Calculated properties

We ran r²SCAN on V9Fe3Ga4 (Pm) and found that its states at the Fermi level per eV per atom of its element (V 3d) is 0.81, its states at the Fermi level per eV per atom of its element (Fe 3d) is 0.48, its states at the Fermi level per eV per atom of its element (Ga 4s) is 0.013 and its states at the Fermi level per eV per atom of its element (Ga 4p) is 0.16.